Calculated properties

compound; space group; functional; result
strontium indium germanide (Sr₂InGe₂); #127; PBEsol; "logarithmically averaged phonon energy ħω_log 7.2 meV; intrinsic London penetration depth 84 nm; ξ_clean 79 nm; Fermi-surface variation of the superconducting energy gap Δ 53 %; product λ⟨ω²⟩ of EPC constant and mean square phonon frequency 98 meV²"
intermetallic CoCuBe₂; #123; PBEsol; "logarithmically averaged phonon energy ħω_log 29.6 meV; product λ⟨ω²⟩ of EPC constant and mean square phonon frequency 315 meV²"
intermetallic CaLaMg₂; #225; PBEsol; "logarithmically averaged phonon energy ħω_log 12.1 meV; intrinsic London penetration depth 66 nm; ξ_clean 1012 nm; product λ⟨ω²⟩ of EPC constant and mean square phonon frequency 102 meV²"
LuScAl2; Fm-3m; PBEsol; "logarithmically averaged phonon energy ħω_log 14.9 meV; product λ⟨ω²⟩ of EPC constant and mean square phonon frequency 99 meV²"
intermetallic LiMg₃; #225; PBEsol; "logarithmically averaged phonon energy ħω_log 19.2 meV; product λ⟨ω²⟩ of EPC constant and mean square phonon frequency 146 meV²"
thorium rhodium silicide (ThRhSi); #194; PBEsol; "logarithmically averaged phonon energy ħω_log 6.7 meV; intrinsic London penetration depth 81 nm; ξ_clean 9 nm; Fermi-surface variation of the superconducting energy gap Δ 50 %; product λ⟨ω²⟩ of EPC constant and mean square phonon frequency 235 meV²"
intermetallic LaY; #227; PBEsol; "logarithmically averaged phonon energy ħω_log 8.8 meV; intrinsic London penetration depth 90 nm; ξ_clean 27 nm; Fermi-surface variation of the superconducting energy gap Δ 34 %; product λ⟨ω²⟩ of EPC constant and mean square phonon frequency 97 meV²"
Th₄C₃P; #221; PBEsol; "logarithmically averaged phonon energy ħω_log 20.5 meV; intrinsic London penetration depth 79 nm; ξ_clean 70 nm; Fermi-surface variation of the superconducting energy gap Δ 69 %; product λ⟨ω²⟩ of EPC constant and mean square phonon frequency 463 meV²"